DFT results

We ran MACE-MPA-0 (machine-learned potential) on Cs2BaThS4 (P2/m, no. 10) and found that its incompressibility is 32 GPa.
When FeNi4Zn3 (P4/mmm, no. 123) is calculated with DFT (PBEsol), the incompressibility is 179 GPa.
We ran PET-OMat-S (machine-learned potential) on Ba4SnS5 (I4/m) and found that its incompressibility is 42 GPa.
In experiments on BaCuO2 (Im-3m), the bulk modulus is 114 GPa. We ran SevenNet-0 (machine-learned potential) on BaCuO2 (P4/mmm) and found that its incompressibility is 94 GPa.